DFT results

compound	symmetry	functional	result	lab value
Ba5(BO3)3Cl	C222_1	r2SCAN	calculated minimum vertical gap between the valence and conduction bands 4.39 eV	-
CuPdO2	P2/m	r2SCAN+U	calculated minimum vertical gap between the valence and conduction bands 0.26 eV	-
BaSe	Pm-3m	HSE06	calculated minimum vertical gap between the valence and conduction bands 2.25 eV	BaSe (NaCl type, Fm-3m): smallest direct gap = 3.66 eV (single crystal, 2 K, direct gap at X point)
(C2H5ON)(As4O6)	P-1	HSE06+D3	calculated minimum vertical gap between the valence and conduction bands 5.30 eV; theoretical density 2.90 g/cm3; ΔE vs. competing phases 105 meV per atom	-
SrWBS5	P-1	r2SCAN	calculated minimum vertical gap between the valence and conduction bands 1.22 eV	-
Ca3ScPS3	P4/mmm	HSE06	calculated minimum vertical gap between the valence and conduction bands 0.80 eV	-
Ga2RuOS2	Pc	r2SCAN+rVV10	calculated minimum vertical gap between the valence and conduction bands 0.78 eV	-
MgTe	P42/mmc	HSE06	calculated minimum vertical gap between the valence and conduction bands 0.90 eV; calculated energy gap including spin-orbit interaction 0.73 eV	MgTe (phase not stated): band gap = 3.6 eV; MgTe (zincblende, F-43m): band gap = 3.4 eV (direct, low temperature)